| Compound | System | Functional | Remark | net Ru GPC at 400 °C [atoms/nm²] |
|---|---|---|---|---|
| thermal ALD of Ru on Ru(0001) from Ru(hfac)2(CO)2, then HCOOH | doses: 10 Pa for 2 s then 100 Pa for 10 s, with 5 s purges, hfac: hexafluoroacetylacetonate | a mean-field microkinetic model on rev-vdW-DF2 (worse than guessing on published processes) | this model missed its lab check; the model has no sink for the precursor's carbon, so any that stays limits growth; self-limited growth | 0.96 |